Within r2SCAN+U, K<sub>2</sub>Tl<sub>2</sub>V<sub>2</sub>O<sub>7</sub> (space group No. 12) is found to have a D<sub>calc</sub> of 5.05 g/cm^3 and a decomposition energy (negative if stable) of 20 meV per atom.
When CuInSe2 (I-42d) is measured, the cohesive energy is 3.239 eV per atom (mass spectrometry). When CuInSe2 (chalcopyrite, I-42d) is measured, the density is 5.77 g/cm³. Within r2SCAN meta-GGA, CuInSe2 (space group P41212) is found to have a D<sub>calc</sub> of 5.40 g/cm^3, a decomposition energy (negative if stable) of 55 meV per atom and a cohesive energy (E<sub>coh</sub>) of 3.34 eV atom⁻¹.
FeThI<sub>5</sub>Br (space group No. 9) was studied in r2SCAN+U, where its D<sub>calc</sub> equals 4.88 g/cm^3 and its decomposition energy (negative if stable) equals 20 meV per atom.
Within DFT (PBE), Gd<sub>4</sub>ZnAl (space group No. 97) is found to have a D<sub>calc</sub> of 7.14 g/cm^3, a decomposition energy (negative if stable) of 60 meV per atom, a cohesive energy (E<sub>coh</sub>) of 3.42 eV atom⁻¹ and a density of states at the Fermi energy of 1.38 per eV per atom.
As2S (space group P21/m) was studied in r2SCAN+rVV10, where its D<sub>calc</sub> equals 4.18 g/cm^3, its decomposition energy (negative if stable) equals 63 meV per atom and its cohesive energy (E<sub>coh</sub>) equals 3.11 eV atom⁻¹.
Within r2SCAN meta-GGA, Sr<sub>2</sub>MnZrO<sub>6</sub> (space group No. 225) is found to have a D<sub>calc</sub> of 5.60 g/cm^3, a decomposition energy (negative if stable) of 0 meV per atom and a cohesive energy (E<sub>coh</sub>) of 6.07 eV atom⁻¹.
V<sub>5</sub>CN<sub>4</sub> (space group No. 38) was studied in DFT (PBE), where its D<sub>calc</sub> equals 6.15 g/cm^3, its cohesive energy (E<sub>coh</sub>) equals 6.54 eV atom⁻¹ and its density of states at the Fermi energy equals 0.58 per eV per atom.
BaCr2F6 (space group I4122) was studied in r2SCAN+U, where its D<sub>calc</sub> equals 4.24 g/cm^3.
In the lab, SnSe (orthorhombic distorted rock salt, Pnma) shows a density of 6.18 g/cm³ (300 K). stannous selenide (SnSe) (space group No. 129) was studied in vdW-DF-cx, where its D<sub>calc</sub> equals 6.15 g/cm^3 and its decomposition energy (negative if stable) equals 153 meV per atom.
Within r2SCAN meta-GGA, Fe<sub>3</sub>Co<sub>3</sub>Si<sub>2</sub> (space group No. 115) is found to have a D<sub>calc</sub> of 7.66 g/cm^3, a decomposition energy (negative if stable) of -18 meV per atom, a cohesive energy (E<sub>coh</sub>) of 5.07 eV atom⁻¹ and a density of states at the Fermi energy of 0.20 per eV per atom.
MgZnMn<sub>2</sub>O<sub>4</sub> (space group No. 6) was studied in r2SCAN+U, where its D<sub>calc</sub> equals 4.36 g/cm^3.
Within r2SCAN+U, Cs2KMnO4 (space group P21/m) is found to have a D<sub>calc</sub> of 4.12 g/cm^3 and a decomposition energy (negative if stable) of -11 meV per atom.
wolframite-type GaTaO4 (space group P2/c) was studied in DFT (PBE), where its D<sub>calc</sub> equals 7.94 g/cm^3, its decomposition energy (negative if stable) equals 17 meV per atom and its cohesive energy (E<sub>coh</sub>) equals 6.28 eV atom⁻¹.
Within r2SCAN meta-GGA, W<sub>2</sub>ReN<sub>3</sub> (space group No. 123) is found to have a D<sub>calc</sub> of 14.60 g/cm^3, a decomposition energy (negative if stable) of 109 meV per atom, a cohesive energy (E<sub>coh</sub>) of 6.67 eV atom⁻¹ and a density of states at the Fermi energy of 0.29 per eV per atom.
Experimentally, K2NaGaAs2 (Ibam) has a density of 3.25 g/cm³ (X-ray density). K2NaGaAs2 (space group Ibam) was studied in r2SCAN+rVV10, where its D<sub>calc</sub> equals 3.31 g/cm^3, its decomposition energy (negative if stable) equals -48 meV per atom and its cohesive energy (E<sub>coh</sub>) equals 2.67 eV atom⁻¹.
When PbI2 (P-3m1) is measured, the cohesive energy is 1.97 eV per atom. When PbI2 (hexagonal, layered, P-3m1) is measured, the density is 6.2 g/cm³. plumbous iodide (PbI<sub>2</sub>) (space group No. 63) was studied in DFT (PBE), where its D<sub>calc</sub> equals 5.30 g/cm^3, its decomposition energy (negative if stable) equals 119 meV per atom and its cohesive energy (E<sub>coh</sub>) equals 2.41 eV atom⁻¹.
UIr2Ge2 (space group P4/nmm) was studied in r2SCAN meta-GGA, where its D<sub>calc</sub> equals 14.21 g/cm^3, its decomposition energy (negative if stable) equals -16 meV per atom, its cohesive energy (E<sub>coh</sub>) equals 6.14 eV atom⁻¹ and its density of states at the Fermi energy equals 0.65 per eV per atom.
Within r2SCAN meta-GGA, BaLa<sub>2</sub>ZnS<sub>5</sub> (space group No. 140) is found to have a D<sub>calc</sub> of 4.85 g/cm^3, a decomposition energy (negative if stable) of -9 meV per atom and a cohesive energy (E<sub>coh</sub>) of 5.09 eV atom⁻¹.
Sr<sub>2</sub>Sb<sub>2</sub>O<sub>2</sub>Se<sub>3</sub> (space group No. 15) was studied in r2SCAN meta-GGA, where its D<sub>calc</sub> equals 5.06 g/cm^3, its decomposition energy (negative if stable) equals -23 meV per atom and its cohesive energy (E<sub>coh</sub>) equals 4.12 eV atom⁻¹.
Ti<sub>2</sub>CrC<sub>2</sub>N (space group No. 164) was studied in r2SCAN meta-GGA, where its D<sub>calc</sub> equals 5.41 g/cm^3, its decomposition energy (negative if stable) equals 20 meV per atom and its cohesive energy (E<sub>coh</sub>) equals 6.46 eV atom⁻¹.
In experiments on Bi4Si3O12 (I-43d), the density is 6.6 g/cm³ (eulytite, 298 K). Bi4Si3O12 (space group I-43d) was studied in r2SCAN meta-GGA, where its D<sub>calc</sub> equals 6.74 g/cm^3, its decomposition energy (negative if stable) equals -24 meV per atom and its cohesive energy (E<sub>coh</sub>) equals 5.19 eV atom⁻¹.
Ba<sub>2</sub>TiVS<sub>6</sub> (space group No. 164) was studied in r2SCAN meta-GGA, where its D<sub>calc</sub> equals 4.16 g/cm^3, its decomposition energy (negative if stable) equals 28 meV per atom and its cohesive energy (E<sub>coh</sub>) equals 4.90 eV atom⁻¹.
Within r2SCAN meta-GGA, Na<sub>8</sub>La<sub>2</sub>O<sub>7</sub> (space group No. 166) is found to have a D<sub>calc</sub> of 3.82 g/cm^3, a decomposition energy (negative if stable) of 35 meV per atom and a cohesive energy (E<sub>coh</sub>) of 4.18 eV atom⁻¹.
LiSr<sub>3</sub>OsO<sub>6</sub> (space group No. 167) was studied in r2SCAN+rVV10, where its D<sub>calc</sub> equals 6.22 g/cm^3, its decomposition energy (negative if stable) equals -71 meV per atom and its cohesive energy (E<sub>coh</sub>) equals 5.54 eV atom⁻¹.